Simulation summary

1. ScLaN2 [#129], spin-unpolarized: r²SCAN formation energy -1.7 eV per atom
2. Cu$_{2}$SrO$_{4}$ [Fmmm]: r2SCAN+U shear modulus 33 GPa, Young's modulus 87 GPa
3. Al$_{3}$Cu [P4/mmm]: PBEsol shear modulus 53 GPa, Young's modulus 135 GPa
4. Sn$_{3}$CrInZn$_{7}$ON$_{11}$ [Pmn2$_{1}$], (010) facet, no spin: r²SCAN surface energy 0.9 J/m²
5. CmVO$_{4}$ [I4$_{1}$/a]: r2SCAN+U bulk modulus 145 GPa
6. Pb$_{2}$GeTa$_{4}$O$_{13}$ [P2$_{1}$], temperature: 300: Boltzmann equation in r2SCAN mean width of the phonons, as a share of their frequency, in r2SCAN at 300 K 3.3 %, share of the lattice thermal conductivity that is tunnelling between modes at 300 K by the Boltzmann equation in r2SCAN 41.67 %
7. tetragonal GeS2 [I-42d], (110) surface: r2SCAN+rVV10 ionization energy 6.2 eV
8. TlLuTe2 [R-3m], (0001) surface: r2SCAN+rVV10 surface energy 0.3 J/m²